First-principles data

Neutral antisite yttrium on the iridium sublattice (next to 3 Y and 6 Zn) in YIrZn (space group P31m) (27-atom host supercell) was studied in r2SCAN, where its density of states within about 0.4 eV of the Fermi level equals 0.566 states/eV per atom.
Within PBEsol, a (1 1 0)-oriented surface of Ti3Se4 (space group C2/m) (13.3 Å slab) is found to have a surface energy of 0.89 J/m².
Within HSE06, a (1 0 0)-oriented surface of HfCuGe2 (space group P4/nmm) (9.4 Å slab) is found to have a work function of 4.46 eV.
Within r2SCAN, Mg4GaSn (space group P4/mmm) is found to have a density of states within about 0.2 eV of the Fermi level of 0.349 states/eV per atom.
Within HSE06, a (11-20)-oriented surface of Nb2WCN2 (space group P-6m2) (4.4 Å slab) is found to have a work function of 4.19 eV.
Cl substituting for S (next to 1 Cr and 2 In) in a sheet of InCrS3 (1 in 12) was studied in PBEsol (remark: doubtful), where its electron affinity equals 4.86 eV.
Within PBEsol+DMFT, CuPdAu10 (space group C2/m) is found to have a theoretical band gap of 0.00 eV.
Within LDA, the neutral oxygen vacancy (5-fold site) in CaH2O2 (space group P2_1/c) (40-atom simulation cell, with respect to the elemental phases) (remark: doubtful: it includes the strain energy of another functional's geometry) is found to have a defect formation energy of 4.75 eV.
A (0 0 1)-oriented surface of RhNbO4 (space group P2/c) (10.2 Å slab) was studied in HSE06, where its surface energy equals 1.47 J/m².
Within HSE06, the (100) surface of AgCuIn2S4 (space group I-42m) (8.5 Å film) is found to have a theoretical smallest direct gap of 1.509 eV.
Within r2SCAN+D3(BJ)-ATM, the (100) surface of Sr5S4Se (space group C2/m) (6.1 Å film) is found to have an electron affinity of 2.72 eV.
A substitutional tungsten impurity at the chromium site in La2CrAl3 (space group P6_3/mmc) (1-in-6 replacement) was studied in r2SCAN+rVV10, where its density of states within about 0.4 eV of the Fermi level equals 0.588 states/eV per atom, its spin polarisation near the Fermi level equals -3.44 %, its net spin moment of the cell equals 15.26 μB and its largest spin moment on one atom equals 3.684 μB.
Ba3Sr3TiO8 (space group C2/m) was studied in rigid-ion Morse (force field), where its volume equals 18.9 Å³ per atom.
SnSi2Ge3 (space group Pm) was studied in GFN1-xTB (tight binding), where its bulk modulus equals 72 GPa.
Within r2SCAN+D3(BJ), MoSSe (space group Pnnm) is found to have a hole mass (harmonic mean over directions) of 0.833 m_e.
Within HSE03, Pb substituting for In (site 3 of 3) in Ba2Mg3In4Al (space group P-4m2) (1 in 16) is found to have a density of states within about 0.4 eV of the Fermi level of 0.380 states/eV per atom.